Simulation summary

Co (Fm-3m) by revPBE -> Debye temperature derived from elastic moduli 466.2 K [experimental value: Debye temperature = 410 K (cubic)]